First-principles data

With RPBE//r²SCAN+rVV10, we obtain for the etch step *SnBr + HBr(g) → *SnBr-Br + H (on 1 O) (HBr splitting its H-Br bond; once the site has reacted with 1 HBr) on adsorbate-free rutile SnO2(110) (A_cell = 1.29 nm²) (remark: not checked against measurements; sensitive to the slab's thickness) a binding energy of the reactant to the surface (negative if bound) of 0.26 eV.

Calculations on the reaction Si2H6(g) + H* → Si2H5* + H2(g) (exchange with a surface group; the molecule's Si atom gives one of its own H atoms to the leaving group, and takes the surface's) at a surface Ge atom on Ge(001) surface with a 2×1 surface unit cell and H termination (in-plane supercell area 2.56 nm²) with ωB97M-V//r²SCAN+rVV10 with a CCSD(T) cluster correction (remark: not checked against measurements) yield a binding energy before reaction (negative if bound) of -0.49 eV, a reaction energy with both reactants and products at infinite separation of -0.50 eV, an energy of the adsorbed products relative to the separated reactants, before desorption of -0.57 eV and a desorption energy E_des (gaseous product) of 0.07 eV.

Calculations on the reaction Al(CH3)3(g) → Al(CH3)2* + CH3* (dissociative adsorption) at the two atoms of one dimer (bare As and bare As) on clean AlAs(001)-c(4×4)β (the dimer is the middle one of its block, 1.28 nm² cell) with r²SCAN+rVV10 (remark: not checked against measurements) yield an initial-state adsorption energy ΔE_ads (negative if energetically favourable) of -0.65 eV and a ΔE_rxn (separated reactants → product) of -1.18 eV.

With HSE06-D3(BJ)//r²SCAN+rVV10, we obtain for the ligand transfer Cl* + Zn(C2H5)2 → C2H5* + ZnCl(C2H5), which hands C2H5 to a top Cu atom (originally bonded to 3 Cl) on CuCl(110) surface (1.60 nm² slab cell) (remark: not checked against measurements; the whole slab distorted, so it may not be the real surface) an initial-state adsorption energy E_ads (negative values indicate binding) of -0.78 eV, a ΔE from separated reactants to adsorbed products, prior to desorption of -0.05 eV and a reaction energy ΔE = E(separated products) − E(separated reactants), lowest-energy surface structure found of 0.19 eV.

With HSE06-D3(BJ)//r²SCAN+rVV10, we obtain for the ligand transfer F* + Hacac → acac* + HF, which hands acac to a top Li atom (originally bonded to 5 F) on LiF(100) surface (1.18 nm² slab cell) (remark: not checked against measurements) an initial-state adsorption energy E_ads (negative values indicate binding) of -0.79 eV.

With rev-vdW-DF2//r²SCAN+rVV10, we obtain for the reaction O-H* + ZnMe2 → O-ZnMe* + CH4 (first ligand exchange) on hydroxylated α-Al2O3(0001) (15.3 bridging OH nm⁻²) (A_cell = 1.37 nm²) (remark: not checked against measurements) an initial-state adsorption energy ΔE_ads (negative if energetically favourable) of -0.54 eV, an E_rxn (non-interacting reactants to non-interacting products) of -1.23 eV, a reaction energy ΔEr before product desorption, referenced to the separated reactants of -1.37 eV and a desorption energy of the gaseous byproduct of 0.14 eV.

Calculations on the reaction Si-H* + AlMe3 → Si-AlMe2* + CH4 (ligand exchange on a hydrogen-ended surface) on 4H-SiC(0001), with one H on each top Si atom (A_cell = 0.98 nm²) with HSE06-D3(BJ)//r²SCAN+rVV10 (remark: not checked against measurements; on the hexagonally stacked one of this polytype's two terraces) yield an initial-state adsorption energy ΔE_ads (negative if energetically favourable) of -0.53 eV, an E_rxn (non-interacting reactants to non-interacting products) of -0.50 eV, a reaction energy ΔEr before product desorption, referenced to the separated reactants of -0.67 eV and a desorption energy of the gaseous byproduct of 0.17 eV.

With ωB97M-V//r²SCAN+rVV10, we obtain for the reaction H(g) + CH3* → CH2* + H2(g) (abstraction by a radical) at a surface C atom on otherwise H-covered diamond(110) (a neighbouring C bears H, 1.07 nm² cell) (remark: not checked against measurements) a binding energy before reaction (negative if bound) of 0.06 eV, a reaction energy with both reactants and products at infinite separation of -0.38 eV, an energy of the adsorbed products relative to the separated reactants, before desorption of -0.45 eV and a desorption energy E_des (gaseous product) of 0.07 eV.

With r²SCAN+rVV10, we obtain for the reaction In-O-H* + ZnEt2 → In-O-ZnEt* + C2H6 (next cycle's ligand exchange; following O-H* + InMe3 → O-InMe2* + CH4 and then O-InMe2* + H2O → O-InMe(OH)* + CH4 and then O-InMe(OH)* + H2O → O-In(OH)2* + CH4; the grafted In is bonded to one O and one OH of the surface) on (101) face of α-cristobalite (SiO2) bearing 4.9 single silanols (≡Si–OH) per square nanometre (A_cell = 1.63 nm²) (remark: not checked against measurements; the starting surface has a lower form) an initial-state adsorption energy ΔE_ads (negative if energetically favourable) of -0.78 eV.

Calculations on the reaction SiCl4 → SiCl3* + Cl* (dissociative adsorption) on bare surface of amorphous InGaZnO4 (A_cell = 1.16 nm²) with HSE06-D3(BJ)//r²SCAN+rVV10 (remark: not checked against measurements; one patch of a glass that a learned potential made) yield an initial-state adsorption energy ΔE_ads (negative if energetically favourable) of -1.48 eV, a ΔE_rxn (separated reactants → product) of -3.04 eV and a reaction energy from infinitely separated reactants to the product, best site found of -3.27 eV.

Calculations on the ligand transfer F* + AlCl3 → Cl* + AlFCl2, which hands Cl to a top In atom (originally bonded to 6 F) on InF3(01-12) surface (1.17 nm² slab cell) with HSE06-D3(BJ)//r²SCAN+rVV10 (remark: not checked against measurements) yield an initial-state adsorption energy E_ads (negative values indicate binding) of -2.42 eV, an energy of the separated products relative to the separated reactants of -0.60 eV, a ΔE from separated reactants to adsorbed products, prior to desorption of -1.93 eV and a desorption energy of the product molecule of 1.33 eV.

With HSE06-D3(BJ)//r²SCAN+rVV10, we obtain for the etch step CH2F2(g) → CH2F (on 1 La and 1 O) + F (on 3 La), with the surface's La-O formed (CH2F2 breaking its C-F bond) on bare (0001) face of hexagonal-phase La2O3 (A_cell = 1.20 nm²) (remark: not checked against measurements) a binding energy of the reactant to the surface (negative if bound) of -0.38 eV and a reaction energy ΔEr (product relative to isolated reactants) of -1.90 eV.

With HSE06-D3(BJ)//r²SCAN+rVV10 with a ωB97M-V cluster correction, we obtain for the reaction CH3(g) + H* → CH4(g) (abstraction by a radical) at a surface Si atom on H-covered Si(001)-2×1 (2.36 nm² cell) (remark: not checked against measurements) an initial-state adsorption energy ΔE_ads (negative if energetically favourable) of -0.15 eV, an E_rxn (non-interacting reactants to non-interacting products) of -1.22 eV, a reaction energy ΔEr before product desorption, referenced to the separated reactants of -1.37 eV and a desorption energy of the gaseous byproduct of 0.15 eV.

With r²SCAN+rVV10, we obtain for the reaction O-TiCl3* + H2O → O-TiCl2(OH)* + HCl (co-reactant's ligand exchange; following O-H* + TiCl4 → O-TiCl3* + HCl; the grafted Ti is bonded to one O and one OH of the surface) on amorphous HfO2 with 6.7 OH per nm² (1.19 nm² cell) (remark: not checked against measurements; one patch of a glass that a learned potential made) an initial-state adsorption energy ΔE_ads (negative if energetically favourable) of -0.69 eV, an E_rxn (non-interacting reactants to non-interacting products) of -0.04 eV, a reaction energy ΔEr before product desorption, referenced to the separated reactants of -0.58 eV and a desorption energy of the gaseous byproduct of 0.54 eV.

Calculations on the reaction GaCl3(g) → GaCl2* + Cl* (dissociative adsorption; GaCl2 goes to the As atom and Cl to the Ga atom) at two bonded surface atoms (bare Ga and bare As) on bare GaAs(111)A(2×2) slab (in-plane supercell area 1.66 nm²) with rev-vdW-DF2//r²SCAN+rVV10 (remark: not checked against measurements) yield a binding energy before reaction (negative if bound) of -1.52 eV and a best-site reaction energy, separated reactants to product (best of the sites found) of 0.00 eV.

With ωB97M-V//r²SCAN+rVV10, we obtain for the ligand transfer O* + COF2 → O-COF* + F*, which hands F to a top Mg atom (originally bonded to 5 O) on MgO(100) at zero adsorbate coverage (1.41 nm² slab cell) (remark: not checked against measurements) an initial-state adsorption energy E_ads (negative values indicate binding) of -1.40 eV and a ΔE from the separated reactants to the product of -0.75 eV.